First-principles data

amorphous SiO2 with 4.1 OH per nm², reaction O-H* + HfCp(NMe2)3 → O-Hf(C5H5)(NMe2)2* + HNMe2 (HfCp(NMe2)3 = (cyclopentadienyl)tris(dimethylamido)hafnium) at a full inhibitor layer of acetic acid (bound by AcOH + OH* → C2H3O2* + H2O; 3.4 per nm²), 1.45 nm² cell, gas at 10 Pa
functional: transition-state theory on HSE06-D3(BJ)//r2SCAN+rVV10
remark: not checked against measurements; an unconfirmed saddle; one patch of a glass that a learned potential made; the slab has a lower form; with estimated vibrations
log10 of the net rate per site in s⁻¹, ignoring competing reactions (150 °C): -7.7
log10 of the net rate per site in s⁻¹, ignoring competing reactions (250 °C): -7.2
log10 of the net rate per site in s⁻¹, ignoring competing reactions (350 °C): -6.8

gaseous TaH2F2, name: difluorodihydridotantalum
functional: binary-encounter-Bethe (BEB) theory on Hartree-Fock orbitals with an ωB97M-V threshold
remark: not checked against measurements; Hartree-Fock's electronic state may differ from DFT's
peak total electron-impact ionization cross section: 6.86 Å²
electron energy at the peak of the ionization cross section: 88 eV

gaseous PtOCl, name: chlorooxoplatinum
functional: binary-encounter-Bethe (BEB) theory on Hartree-Fock orbitals with an ωB97M-V threshold
remark: not checked against measurements; its ionization threshold is unsure; Hartree-Fock's electronic state may differ from DFT's; a ground state's spin is unsure; spin-contaminated
total electron-impact ionization cross section at 100 eV: 9.16 Å²
total electron-impact ionization cross section at 200 eV: 7.59 Å²
total electron-impact ionization cross section at 500 eV: 4.63 Å²
total electron-impact ionization cross section at 1000 eV: 2.85 Å²

HfF4(100) with one added HfF4 unit, reaction Hf(CH3)* + F* + CH4(g) → Hf(CH3)2* + HF(g) at the added Hf atom (originally bonded to 6 F), 1.52 nm² cell
functional: RPBE//r2SCAN+rVV10
remark: not checked against measurements
reaction energy of the ligand's uptake: 3.01 eV

OH-functionalized amorphous InGaZnO4 (6.9 groups/nm²), reaction O-H* + AlMe2(OiPr) → O-AlMe(OiPr)* + CH4 (first ligand exchange), cell area 1.16 nm²
functional: r2SCAN+rVV10
remark: this method missed its lab check on barriers; one patch of a glass that a learned potential made; the saddle covers only part of the step
activation barrier (from the adsorbed state): 0.83 eV
transition-state energy (relative to the separated reactants): -2.20 eV
reverse barrier (from the adsorbed products): 1.78 eV

cubic Cu [Fm-3m], cleavage fracture on a (100) plane decorated with Sb_Cu substitutional defects, 3.92 Sb atoms/nm² (1 per 4 primitive surface cells), charge-neutral supercell, cleaved between atomic layers 1.79 Å apart
functional: RPBE on rescaled r2SCAN geometries
remark: the same calculation in r2SCAN missed its lab check
change in the relaxed work of separation per Sb atom (its segregation energy from the crystal to the new surface, negative if it embrittles): -1.52 eV
relative change in the relaxed work of separation (from the pure crystal's): -36.2 %

isolated Be⁰–Ni⁰ atom pair, lowest state found, referenced to the free atoms
functional: scalar-relativistic CCSD(T)
remark: not checked against measurements
interaction energy (0.35 Å apart): 634.6 eV
interaction energy (0.4 Å apart): 450.7 eV
interaction energy (0.45 Å apart): 330.1 eV
interaction energy (0.5 Å apart): 245.7 eV
interaction energy (0.6 Å apart): 137.2 eV
interaction energy (0.7 Å apart): 76.81 eV

SiCl4* → SiCl3* + Cl* on O-precovered, Si-terminated tetragonal MoSi2(112) (12.1 O/nm²), supercell area of 1.24 nm²
functional: rev-vdW-DF2
remark: the layer has a lower arrangement that the search missed; the surface itself rearranges; may include a further rebuilding of the surface
Cl-Si distance in the transition state (breaking bond): 2.97 Å
magnitude of the transition state's imaginary frequency (rigid slab): 31 cm-1
net Bader charge on the adsorbate in the transition state: -0.51 e
zero-point correction to the forward barrier: -0.04 eV

amorphous In-Zn oxide (In:Zn = 1:2), O atom (bonded to 1 In and 3 Zn at 1.94 to 2.12 Å) (the highest in coupling of 3 such), defect-free, quenched sample 1
functional: DFT (r2SCAN)
remark: such values missed their lab check; a learned potential made the glass
quadrupole coupling C_Q of ¹⁷O: 1.72 MHz
field-gradient asymmetry η: 0.20

p(2×2)-reconstructed clean Si(100) with buckled dimers, one impact of a neutral 5 eV Cl atom, at normal incidence, aiming point 0.1 Å from the highest Si atom, line of incidence 0.10 Å from surface Si and 1.82 Å from Si at a depth of 1.4 Å, substrate at 0 K, depths relative to the highest substrate atom, positive into the substrate
functional: r2SCAN molecular dynamics
remark: one trajectory, not a mean
gain in potential energy (at 1.3 fs): -0.73 eV
gain in potential energy (at 12.4 fs): -1.30 eV
gain in potential energy (at 22.8 fs): -2.60 eV
gain in potential energy (at 32.3 fs): -2.89 eV
gain in potential energy (at 38.6 fs): 0.25 eV
gain in potential energy (at 67.6 fs): -0.08 eV

O atom in an interstitial site of the asymmetric 86° (8 -9 1 5)/(4 -3 -1 -15) GB in hcp Ru, site at rank 136 of 143 in descending stability according to a machine-learned interatomic potential, solute atoms per area 0.97 nm⁻²
functional: r2SCAN + Landauer transport
remark: this method missed its lab check on pure metals' clean boundaries
specific resistance added to the clean boundary's: 0.029 fΩ m²
specific resistance: 0.843 fΩ m²
mean electron reflection probability (incident from the (8 -9 1 5) grain): 55.2 %
mean electron reflection probability (incident from the (4 -3 -1 -15) grain): 60.9 %
Landauer conductance per area: 0.6882 ×10¹⁵ S/m²

Ruddlesden–Popper (RP) compound Ba2HfO4, stress-free, space group I4/mmm, the ideal Ruddlesden-Popper cell's axes a ≤ b, single domain at 0 K and fixed strain
functional: DFT (LDA)
static permittivity along a: 40.9
static permittivity along b: 40.9
static permittivity along c: 18.8